First-principles data

TiAlN2 (P-4m2, No. 115) was studied in r²SCAN (remark: doubtful: it includes the strain energy of another functional's geometry), where its E_form equals -1.42 eV atom⁻¹. Cu3NbS4 (I-42m, No. 121) was studied in GGA-PBEsol, where its E_form equals -0.55 eV atom⁻¹.